Computed values

formula  case  theory  remark  spin polarisation near the Fermi level [%]
inverse Heusler Mn₂CoSi  neutral cobalt vacancy, 32-atom host supercell  DFT-LDA  doubtful: the average over energy may be far from the value at the Fermi level itself, and can even change the other way  52.75